lithium tellurate (space group P4₁22) by r²SCAN+rVV10 -> density-of-states mass of the electrons 0.62 mₑ, density-of-states mass of the holes 10.44 mₑ, electrons' least distance to the next band, among the states near their edge 0.97 eV, electron mass in the lightest direction 0.64 mₑ, electron mass in the heaviest direction 0.65 mₑ, distance from the electrons' edge to the other spin's 0.00 eV